Simulation summary

compound, system, theory, remark, result
otherwise uncovered silicon (001) surface with 2×1 periodicity, "reaction GaCl2* → GaCl* + Cl* (decomposition of an adsorbed fragment; the group's Cl moves to a surface Si atom that is three or more bonds from its site, and its Ga atom bonds to a surface Si atom that is two bonds from its site) at the two atoms of one dimer (Si-GaCl2 and Si-Cl), cell cross-section 2.36 nm² parallel to the surface", r2SCAN+rVV10, "a state with two lone dangling bonds may have a lower, spin-polarized form; the reference surface isn't in its lowest form", ZPE correction to the reaction energy 0.03 eV
"hydroxylated (101) surface of α-cristobalite SiO2, 4.9 OH nm⁻², all single silanols", "reaction O-Sn(NMe2)3* + OH → O-Sn(NMe2)2(OH)* + NMe2 (ligand's substitution by a radical; following O-H* + Sn(NMe2)4 → O-Sn(NMe2)3* + HNMe2; the grafted Sn is bonded to one O of the surface), cell cross-section 1.63 nm² parallel to the surface", r2SCAN+rVV10, -, ΔZPE of reaction (separated reactants → separated products) 0.00 eV
bare GaN(10-10), "etch step SF4(g) → F (on 1 Ga) + SF3 (on 1 Ga and 1 N) (SF4 breaking its S-F bond), 0.99 nm² cell", r2SCAN+rVV10, -, ΔE_ZPE for forming the product from the separated reactants 0.00 eV
Al2O3 (amorphous), "reaction Al-O + H2S → Al-SH + H-O of one molecule with one Al-O bond, local geometry of one site picked for low-energy transition and final states: 1.88 Å bond from the attacked Al (5 O ligands) to the leaving O (bound to 3 Al, angles to the bond 94° and 131°)", r2SCAN+rVV10, a learned potential made the glass; other bonds change too; the attacked bond doesn't fully break, ZPE(products) − ZPE(free reactant molecule) − ZPE(empty glass) 0.16 eV